Simulation summary

With PBE, we obtain for a (110)-oriented slab of LiInO (thickness ≈ 9 Å, indices referred to the ordered cell, Au substituted for the outermost In) a D(E) averaged from about 0.2 eV below to about 0.2 eV above EF of 0.189 states/eV per atom.
Calculations on a (100)-oriented InSc2YN4 surface [I-4m2] (d_slab = 11.6 Å) with HSE06 yield an ionisation energy of 4.2 eV.
Calculations on a Zn substitutional on Ga in Ga2InAs2Sb [Cm] ((001) biaxial strain ε∥ = -1% (ordered-cell indexing), 1 of 10 sublattice sites) with PBEsol yield a substitution energy E_sub of 0.3 eV.
Calculations on the (110) surface of CaV2O6 [C2/m] (13.7 Å film) with PBEsol yield an E_surf of 0.5 J/m².
Calculations on the (001) surface of CoB [Pnma] (5.8 Å film) with RPBE yield a work function φ of 4.7 eV.
Calculations on a (001)-oriented slab of Fe (iron) (about 13 Å thick, with tantalum in place of the outermost iron) with MS2 yield a work function φ of 4.9 eV.
With LDA, we obtain for Mo substituting for Cr in CrFeAl2 [P4/mmm] (1 in 8) (remark: doubtful) a total magnetic moment per cell of 1.372 μB.
Calculations on ordered RbPbCl1.5I0.5Br [Pmm2] with PBEsol yield a formation energy from the elements of -1.4 eV atom⁻¹.
With CHGNet 0.3.0 (machine-learned potential), we obtain for the (010) surface plane of SnS (tin(II) sulfide) [Pnma] (d_slab = 4.0 Å) an E_surf of 0.1 J/m².
With r2SCAN, we obtain for a (100)-oriented D022 Ni3V surface (d_slab = 5.3 Å) a theoretical E_gap of 0.0 eV.
With rev-vdW-DF2, we obtain for a sheet of WMoO6 [Pm] (1 layer) a cleavage energy Ecl of 0.3 J/m².
With RPBE, we obtain for the (010) surface plane of SiO2 (silicon dioxide) [Cc] (d_slab = 13.2 Å) an E_vac − E_CBM of 4.3 eV. Measurements on SiO2 (amorphous) find an electron affinity of 0.9 eV (298 K).
Calculations on CsSbO3 [Pm-3m] with LDA yield an arithmetic mean of the Voigt and Reuss shear moduli of 98.68 GPa, an aggregate Young's modulus Y (VRH) of 240.0 GPa, a C11 of 260.3 GPa, a C12 of 80.96 GPa, a C44 of 105.2 GPa and a Poisson's ratio (Voigt–Reuss–Hill average) of 0.216.
Calculations on a neutral missing O atom (site 1 of 4) in Sn2HfSiO8 [Cmm2] (periodic cell with 24 atoms) with PBEsol yield an average outward breathing displacement of the defect's nearest neighbours of -0.091 angstrom and a maximum host-atom displacement of 0.248 angstrom.
Calculations on an ultrathin sheet of CoFeO4 [P2/m] (number of layers: 1) with optB88-vdW yield a formation energy from the elements of -1.2 eV atom⁻¹.
Calculations on a neutral Ge antisite on the Hf site (site 1 of 2) in ordered HfGe0.5Si0.5O4 [I-4] (periodic cell with 24 atoms) with PBEsol yield an average outward breathing displacement of the defect's nearest neighbours of -0.035 angstrom and a maximum host-atom displacement of 0.228 angstrom.